first intermediate formed when OH⁻ cleaves the Si-Si bond of SiH(SiH₃)₂-SiH₃ (a cluster model of silicon) in aqueous solution, 1 further explicit water, etchant at 1 mol/L, associative path; at this point: adduct by B3LYP-D4/C-PCM -> Si-Si distance (bond to the leaving group) 2.333 Å, Si-O distance (new bond) 1.781 Å, angle between the new bond and the bond to the leaving group 103 degrees
second transition state in the aqueous cleavage of the Si-Si bond of Si(OH)3-Si(GeH3)3 (a cluster model of SiGe) by HF, 3 further explicit waters, etchant at 1 mol/L, associative path; at this point: Si-Si breaks by B3LYP-D4/C-PCM -> Si-Si distance (bond to the leaving group) 3.151 Å, magnitude of the imaginary frequency 44 cm-1
second transition state in the aqueous cleavage of the Si-Si bond of Si(NH2)3-SiH3 (a cluster model of silicon-rich nitride) by OH⁻, 3 further explicit waters, etchant at 1 mol/L, associative path; at this point: Si-Si breaks by B3LYP-D4/C-PCM -> Si-Si distance (bond to the leaving group) 2.911 Å, magnitude of the imaginary frequency 120 cm-1
first transition state in the aqueous oxidation of the Si-Si bond of SiF3-Si(SiH3)2GeH3 (a cluster model of SiGe) by peracetic acid, 3 further explicit waters, etchant at 1 mol/L, multistep oxidation; at this point: Si-O forms and H transfer by B3LYP-D4/C-PCM -> Si-Si distance (bond to the leaving group) 2.332 Å, magnitude of the imaginary frequency 389 cm-1, Si-O distance (forming bond) 2.110 Å, angle between the forming bond and the bond to the leaving group 89 degrees
first transition state in the aqueous oxidation of the Si-Si bond of Si(OH)3-Si(SiH3)(GeH3)2 (a cluster model of SiGe) by peracetic acid, 3 further explicit waters, etchant at 1 mol/L, multistep oxidation; at this point: Si-O forms and H transfer by B3LYP-D4/C-PCM -> Si-Si distance (bond to the leaving group) 2.341 Å, magnitude of the imaginary frequency 494 cm-1, Si-O distance (forming bond) 2.185 Å, angle between the forming bond and the bond to the leaving group 85 degrees
third transition state in the aqueous cleavage of the Si-Si bond of SiH2(NH2)-SiH3 (a cluster model of silicon-rich nitride) by HF2⁻, 3 further explicit waters, etchant at 1 mol/L, associative path; at this point: Si-Si breaks by B3LYP-D4/C-PCM -> Si-Si distance (bond to the leaving group) 3.021 Å, magnitude of the imaginary frequency 110 cm-1
third transition state in the aqueous cleavage of the Si-Si bond of Si(SiH3)3-SiH3 (a cluster model of silicon) by water (helped by NH3), 3 further explicit waters, etchant at 1 mol/L, associative path; at this point: H transfer by B3LYP-D4/C-PCM -> Si-Si distance (bond to the leaving group) 4.083 Å, magnitude of the imaginary frequency 515 cm-1
intermediate in the aqueous oxidation of the Si-Si bond of SiH-Si at a corner of a ten-atom cage cut from silicon and capped with H, as on a (111) face (a cluster model of silicon) by peracetic acid with HF, 3 further explicit waters, etchant at 1 mol/L, its parts already together, multistep oxidation; at this point: adduct by B3LYP-D4/C-PCM -> Si-Si distance (bond to the leaving group) 2.360 Å, Si-O distance (new bond) 1.953 Å, angle between the new bond and the bond to the leaving group 83 degrees
second reaction intermediate of aqueous-phase cleavage of Si(OH)₃-SiH(SiH₃)₂, a silicon cluster model, at the Si-Si bond by the OH⁻ anion, 3 further explicit waters, etchant at 1 mol/L, associative path; at this point: with the bond broken and a new group on the center by B3LYP-D4/C-PCM -> Si-Si distance (bond to the leaving group) 4.062 Å
first intermediate formed when OH⁻ cleaves the Si-Si bond of SiF₃-SiH₂F (a cluster model of silicon) in aqueous solution, 3 further explicit waters, etchant at 1 mol/L, associative path; at this point: adduct by B3LYP-D4/C-PCM -> Si-Si distance (bond to the leaving group) 2.339 Å, Si-O distance (new bond) 1.667 Å, angle between the new bond and the bond to the leaving group 123 degrees
first transition state in the aqueous cleavage of the Si-Si bond of SiHF-Si on an edge of a ten-atom cage cut from silicon and capped with H, as on a (100) face (a cluster model of silicon) by acid hydrolysis with H3O⁺, 3 further explicit waters, etchant at 1 mol/L, associative path; at this point: Si-O forms and 2 H transfers by B3LYP-D4/C-PCM -> Si-Si distance (bond to the leaving group) 2.419 Å, magnitude of the imaginary frequency 112 cm-1, Si-O distance (forming bond) 1.965 Å, angle between the forming bond and the bond to the leaving group 87 degrees
first intermediate in the aqueous cleavage of the Si-Si bond of Si(OH)3-SiH2PH2 (a cluster model of phosphorus-doped silicon) by HF2⁻, 3 further explicit waters, etchant at 1 mol/L, associative path; at this point: adduct by B3LYP-D4/C-PCM -> Si-Si distance (bond to the leaving group) 2.356 Å, Si-F distance (new bond) 1.786 Å, angle between the new bond and the bond to the leaving group 86 degrees